When the surface reaction NH3(ads) → NH2(ads) + H(ads) on Ru(0001) precovered with 1.3 ethylcyclopentadienyl groups per nm² (1.59 nm² cell) is calculated with rev-vdW-DF2 (remark: not checked against measurements), the reaction energy with each species adsorbed separately is -0.21 eV.
We ran optB88-vdW//r2SCAN+rVV10 on the reaction MoCl5 → MoCl5* (between the inhibitors) at a full inhibitor layer of butylamine (bound by BuNH2 → C4H10N* + ½ H2; 5.9 per nm²) on Mo (110), bare (1.54 nm² cell) (remark: not checked against measurements; the inhibitors move aside, over an unknown barrier) and found that its reaction energy from the separated reactants to the adsorbed products is -2.87 eV.